Calculated properties

At the DFT (r2SCAN) level, Sr2ScCuO6 (Fm-3m) shows a formation energy of -2.3 eV/atom.
At the hybrid DFT (HSE06) level, a neutral W interstitial in MoSe₈TiW₂ (Pmm2, No. 25) (24-atom cell, from the pure elements) (remark: doubtful: it includes the strain energy of another functional's geometry) shows a formation energy of 2.7 eV.
At the MACE-MPA-0 (machine-learned potential) level, MnRu₂Ta₃ (P4/mmm, No. 123) shows a formation energy of -0.3 eV/atom.
At the DFT (r2SCAN) level, the (11-20) surface of Au3Ag2In4 (P3m1) (9.0 Å film) shows a mean distance to the nearest neighbour of 2.764 Å, a distance between the film's outermost nuclei of 7.379 Å and a shortest distance between two atoms of 2.721 Å.